First-principles data

With BEEF-vdW on rescaled rev-vdW-DF2 geometries, we obtain for boron replacing one host atom in the outermost plane of the ruthenium (10-11) surface (remark: the same calculation in rev-vdW-DF2 missed its lab check on pure metals) a substitution energy of B for Ru (B referenced to gas-phase BH3 minus 3/2 H2, Ru to solid Ru) of -0.61 eV and a solute segregation energy (zero at the corresponding site 4.4 Å deep, negative where this site is more stable) of -1.64 eV. With RPBE on rescaled rev-vdW-DF2 geometries, we obtain for a single Ru_Co defect in the first atomic layer of CoSi2(110) (Co/Si termination) (remark: the same calculation in rev-vdW-DF2 missed its lab check on pure metals) a Ru-for-Co substitutional energy E_subst (reference states: pure solid Ru, pure ferromagnetic solid Co) of -0.12 eV and a solute segregation energy (zero at the corresponding site 3.8 Å deep, negative where this site is more stable) of -0.83 eV. Calculations on Cu(110) with one Cu atom 3.7 Å below the surface replaced by Al with rev-vdW-DF2 (remark: this method missed its lab check on pure metals) yield a ΔE_sub (Al from Al(s), Cu to Cu(s)) of -0.67 eV. Calculations on Mo(100) with one Mo atom 3.0 Å below the surface replaced by Ta with r²SCAN+rVV10 on rescaled rev-vdW-DF2 geometries (remark: the same calculation in rev-vdW-DF2 missed its lab check on pure metals) yield a ΔE_sub (Ta from Ta(s), Mo to Mo(s)) of -0.56 eV and a solute segregation energy (zero at the corresponding site 4.6 Å deep, negative where this site is more stable) of -0.20 eV. With PBEsol on r²SCAN geometries, we obtain for Na on Ta's site in amorphous Ta2N (mean over sites) (remark: not checked against measurements; a learned potential made the glass) a substitutional defect formation energy (bulk Na and bulk Ta reservoirs) of 2.20 eV. With rev-vdW-DF2, we obtain for substitutional In on one Al site 5.4 Å below the Al-terminated Al3Ti(110) surface (remark: this method missed its lab check on pure metals) a substitution energy of In for Al (In referenced to gas-phase InH3 minus 3/2 H2, Al to solid Al) of -1.36 eV. Calculations on indium replacing one host atom in the outermost plane of the rhodium (110) surface with RPBE on rescaled rev-vdW-DF2 geometries (remark: the same calculation in rev-vdW-DF2 missed its lab check on pure metals) yield a substitution energy of In for Rh (In referenced to gas-phase InH3 minus 3/2 H2, Rh to solid Rh) of -3.43 eV and a solute segregation energy (zero at the corresponding site 5.2 Å deep, negative where this site is more stable) of -1.54 eV. Calculations on Ge on W's site in amorphous W2N (mean over sites) with r2SCAN (remark: not checked against measurements; a learned potential made the glass) yield a substitutional defect formation energy (bulk Ge and bulk W reservoirs) of 0.07 eV. Calculations on Al-terminated γ-TiAl(110) with one Ti atom replaced by Ga at a depth of 4.2 Å (indices of the four-atom cell) with rev-vdW-DF2 (remark: this method missed its lab check on pure metals) yield a substitution energy of Ga for Ti (Ga referenced to gas-phase GaH3 minus 3/2 H2, Ti to solid Ti) of -1.44 eV. Calculations on B_Si in CsCl-type RuSi(110) (Ru/Si termination, site depth 4.2 Å) with RPBE on rescaled rev-vdW-DF2 geometries (remark: the same calculation in rev-vdW-DF2 missed its lab check on pure metals) yield a substitution energy of B for Si (B referenced to gas-phase BH3 minus 3/2 H2, Si to solid Si) of 0.81 eV. Calculations on Bi substituting for W in amorphous W2N (mean over sites) with PBEsol on r²SCAN geometries (remark: not checked against measurements; a learned potential made the glass) yield a substitutional defect formation energy (bulk Bi and bulk W reservoirs) of 2.37 eV. Calculations on the C54-TiSi2(111) slab with one N atom substituted at the Ti site 1.0 Å below its Si-terminated surface (axes a < b < c, N relaxes off the site) with RPBE on rescaled rev-vdW-DF2 geometries (remark: the same calculation in rev-vdW-DF2 missed its lab check on pure metals; the clean surface is partly reconstructed) yield a substitution energy of N for Ti (N referenced to gas-phase NH3 minus 3/2 H2, Ti to solid Ti) of 2.53 eV and a solute segregation energy (zero at the corresponding site 4.7 Å deep, negative where this site is more stable) of -2.11 eV. Calculations on a substitutional zinc impurity on a host site 2.2 Å below the stepped (211) face of iridium with r²SCAN+rVV10 on rescaled rev-vdW-DF2 geometries (remark: the same calculation in rev-vdW-DF2 missed its lab check on pure metals) yield a ΔE_sub (Zn from Zn(s), Ir to Ir(s)) of -0.60 eV and a solute segregation energy (zero at the corresponding site 4.6 Å deep, negative where this site is more stable) of -0.56 eV. With BEEF-vdW on rescaled rev-vdW-DF2 geometries, we obtain for B in place of one Si atom 4.5 Å below the Mo/Si-terminated tetragonal MoSi2(110) surface (remark: the same calculation in rev-vdW-DF2 missed its lab check on pure metals) a substitution energy of B for Si (B referenced to gas-phase BH3 minus 3/2 H2, Si to solid Si) of 0.80 eV. With rev-vdW-DF2, we obtain for As in place of one W atom in the top plane of the W(100) surface (remark: this method missed its lab check on pure metals; metastable, as the impurity lies lower away from the site) a substitution energy of As for W (As referenced to gas-phase AsH3 minus 3/2 H2, W to solid W) of -2.65 eV and a solute segregation energy (zero at the corresponding site 4.6 Å deep, negative where this site is more stable) of -3.91 eV. With BEEF-vdW on rescaled rev-vdW-DF2 geometries, we obtain for W_Nb in NbSi2(10-12) (Si-terminated, site depth 1.2 Å) (remark: the same calculation in rev-vdW-DF2 missed its lab check on pure metals) a ΔE_sub (W from W(s), Nb to Nb(s)) of 0.72 eV and a solute segregation energy (zero at the corresponding site 4.1 Å deep, negative where this site is more stable) of 0.01 eV.